Simulation summary

rock-salt PbTe(001) surface, film 13.1 angstroms in thickness | PET-MAD-S 1.6 (machine-learned potential) | γ_surf: 0.19 J m⁻²
Ge₂N₂O(010) surface [Cmc2₁], film 11.6 angstroms in thickness | DFT (PBE) (remark: doubtful: it includes the strain energy of another functional's geometry) | γ_surf: 1.44 J m⁻²
FePtNi(11-20) surface [P3m1], film 5.3 angstroms in thickness | EAM (force field) | γ_surf: 2.46 J m⁻²
AlCu(10-10) surface [R-3m], film 7.1 angstroms in thickness | PBE+rVV10L (remark: doubtful: it includes the strain energy of another functional's geometry) | γ_surf: 1.18 J m⁻²